With r2SCAN, we obtain for the (111) facet of Al₂Mn₃B₂ (Cmmm, No. 65) a work function of 4.7 eV. Calculations on Sr incorporated on the In sublattice in AlIn₂P₃ (I4̄m2, No. 119) with r2SCAN, against HSE06's band edges yield a defect's acceptor level, above the valence-band top of 0.49 eV and a defect's deepest level, from the nearer band edge of 0.49 eV. Calculations on the (010) facet of RhNi₂Zr (Cmcm, No. 63) with r2SCAN yield a work function of 4.9 eV. With r2SCAN+rVV10, we obtain for GaMgAgSe₃ (C222₁, No. 20) a bulk modulus of 56 GPa.